At the ωB97X-D3(BJ) level, gaseous AsMe2⁻ (singlet, anion of: dimethylarsenic) shows a charge on the As atom from Hirshfeld population analysis (HPA) of -0.49 e and a sum of Hirshfeld atomic charges within each CH3 ligand of -0.25 e.

According to optB88-vdW on rev-vdW-DF2 geometries, an ordered monolayer of the thiol C12H26S (R-SH → RS* + H*, R = dodecyl, H* on a surface anion) on bare rutile TiO2(110) (remark: this kind of calculation missed its lab check; sensitive to the slab's thickness; at one density or more, not every molecule is bonded to the surface; at one density or more, protons moved, so the layer isn't quite the equation's product) has an optimal packing density among 2.61, 3.49 and 5.23 (lowest energy per molecule) of 3.49 molecules/nm².

At the PBE0-D4//rev-vdW-DF2 level, solid Cu3(C5HF6N2)3 (C5HF6N2 has SMILES FC(F)(F)c1cc(C(F)(F)F)[n-]n1) (molecular solid, space group: P1̄, formula units per primitive cell: 2) (remark: the same calculation in rev-vdW-DF2 missed its lab check on differences between like compounds; melting and decomposition are ignored; this method overstates metal-organics' vapor pressures, on average over tenfold; a very soft mode may overstate the entropy and pressure) shows a decadic logarithm of the saturation pressure p_sat in Pa at 25 °C of -4.9, a decadic logarithm of the saturation pressure p_sat in Pa at 100 °C of 0.1, a decadic logarithm of the saturation pressure p_sat in Pa at 150 °C of 2.4, a decadic logarithm of the saturation pressure p_sat in Pa at 200 °C of 4.2 and a sublimation temperature at 1 Torr vapor pressure of 417 K.

According to r2SCAN+rVV10, the reaction SiHCl3(g) → SiHCl2* + Cl* (dissociative adsorption) at two neighbouring atoms of a step's edge (bare Si and bare Si) on otherwise hydrogen-terminated 4H-SiC(0001̄) surface with steps one bilayer high (2.62 nm² supercell) (remark: this method missed its lab check on barriers; a lower path may exist; a spin crossing wasn't calculated; its electronic state is in doubt) has an activation barrier from the adsorbed state of 0.32 eV, a reverse activation energy of 3.04 eV and an Ea,overall (largest energy increase from any state to a later one) of 0.32 eV.